transition-state theory on HSE06-D3(BJ)//r2SCAN+rVV10 predicts that the etch step (*O)3SiF + HF(g) + H2O(g) → (*O)2SiF2 + *OH + H2O(g) (HF breaking the Si-O back bond, with H2O as the proton's relay) on α-cristobalite SiO2(101) with 4.9 single Si-OH groups per nm² (1.63 nm^2 surface supercell) (remark: r2SCAN+rVV10 missed its lab check on barriers; a lower path may exist; the products lie above the transition state) has a log10 of the kinetic constant in s⁻¹ for the adsorbed molecule passing over the barrier at 25 °C of -12.5, a log10 of the kinetic constant in s⁻¹ for the adsorbed molecule passing over the barrier at 250 °C of -2.4 and a log10 of the kinetic constant in s⁻¹ for the adsorbed molecule passing over the barrier at 600 °C of 3.0.
transition-state theory on rev-vdW-DF2//r2SCAN+rVV10 gives the reaction H2O(g) → OH* + H* (dissociative adsorption) at two bonded surface atoms (bare Si and bare Si) on otherwise H-saturated Si(110) (periodic surface cell, 1.25 nm²) (remark: r2SCAN+rVV10 missed its lab check on barriers) a log10[k(800 °C)/s⁻¹], starting from the adsorbed state of 10.9 and a log10[k(1000 °C)/s⁻¹], starting from the adsorbed state of 11.2.
transition-state theory on rev-vdW-DF2//r2SCAN+rVV10 gives the reaction SnH2* → Sn* + H2(g) (elimination from an adsorbed fragment; the group's H leaves with one of its own H atoms) bridging the two atoms of one dimer (Ge and Ge) on Ge monolayer on Si(001)-(2×1), bare except at the reaction site (periodic surface cell, 2.36 nm²) (remark: not checked against measurements; the surface rearranged as it relaxed) a decadic logarithm of the kinetic constant in 1/s from the starting configuration of the reaction path at 400 °C of 7.4, a decadic logarithm of the kinetic constant in 1/s from the starting configuration of the reaction path at 600 °C of 8.7, a decadic logarithm of the kinetic constant in 1/s from the starting configuration of the reaction path at 800 °C of 9.5 and a decadic logarithm of the kinetic constant in 1/s from the starting configuration of the reaction path at 1000 °C of 10.1.